Simulation summary

## Ba1 Nb2 O6 Sr1 [P4/mmm]
optB86b-vdW results
density of states within about 0.4 eV of the Fermi level: 0.249 states/eV per atom

## Ge3 Hf3 N8 [R3], carbon on the nitrogen site (C_{N}) (next to 3 Hf), 12.5% C
DFT (PBE) results
remark: doubtful: the moment doesn't fit the electron count, so bands are partly filled on this k-mesh
net spin moment of the cell: 0.587 μB
largest spin moment on one atom: 0.127 μB

## Nb1 O4 Ti1(100) [Cmmm], 9.9 Å film
r2SCAN meta-GGA results
work function: 4.69 eV

## delafossite CuRhO2 [R-3m], nickel on the copper site (Ni_{Cu}), 1 in 7
DFT (PBE) results
net spin moment of the cell: 1 μB
largest spin moment on one atom: 0.528 μB